DFT (PBE) gives a neutral B interstitial in MoPt2Si3 (space group Pmc21) (24-atom cell, from the pure elements) (remark: doubtful: it includes the strain energy of another functional's geometry) a formation energy of 2.18 eV.